Computed values

At the PET-OMat-S (machine-learned potential) level, the MgSb2(010) surface in P21/m, monoclinic (t_film = 10.1 Å) shows a γ_surf of 0.32 J/m2.

According to DFT-r2SCAN, the (001) surface of TaW2 in Fmmm (13.5 Å film) (remark: doubtful: it includes the strain energy of another functional's geometry) has a γ_surf of 3.50 J/m2.

According to DFT-PBE, the R-niobium pentoxide(110) surface (t_film = 3.7 Å) has a γ_surf of 0.57 J/m2.

According to DFT-r2SCAN, the beryllium(11-20) surface in P63/mmc, hexagonal (t_film = 3.4 Å) (remark: doubtful: it includes the strain energy of another functional's geometry) has a γ_surf of 2.20 J/m2. Experimentally, Be (hcp, P63/mmc) has a mean surface energy of 1 J/m².

At the DFT (LDA) level, the indium fluoride(11-20) surface in R-3c, rhombohedral (t_film = 8.1 Å) (remark: doubtful: it includes the strain energy of another functional's geometry) shows a γ_surf of 0.89 J/m2.

According to DFT (LDA), the ordered Hf0.2Zr0.8O2(101) surface in I4/m, tetragonal (t_film = 8.5 Å) (remark: doubtful: it includes the strain energy of another functional's geometry) has a γ_surf of 1.45 J/m2.

At the PET-OMAD-S (machine-learned potential) level, the MoSi6W2(001) surface in C222, orthorhombic (t_film = 19.9 Å) shows a γ_surf of 1.89 J/m2.

At the EAM (force field) level, the delta-Al3Ni2(0001) surface in P-3m1, trigonal (t_film = 14.6 Å) shows a γ_surf of 1.36 J/m2.

At the r²SCAN+rVV10 level, the potassium tetrafluoroaluminate(100) surface in I-4m2, tetragonal (t_film = 7.3 Å) shows a γ_surf of 0.28 J/m2.

At the PET-OMat-S (machine-learned potential) level, the (0001) surface of Sr3CrN3 in P63/m (10.4 Å film) shows a γ_surf of 0.46 J/m2.

According to DFT-PBE, the cinnabar-type cadmium telluride(10-10) surface in P3221, trigonal (t_film = 5.3 Å) has a γ_surf of 0.22 J/m2.

At the PET-OMat-S (machine-learned potential) level, the germanium dioxide(100) surface in P43212, tetragonal (t_film = 10.0 Å) shows a γ_surf of 0.50 J/m2.